First-principles data

formula	case	functional	remark	electronic energy change from the isolated reactants to the product complex [kJ/mol]
Ge(OH)3–OGe(OH)3 + H2O (aqueous Ge–O cleavage, GeO2 cluster model)	2 further explicit waters, in pure water, associative path	ωB97M-V/SMD//B3LYP-D4	this method missed its lab check	-52.6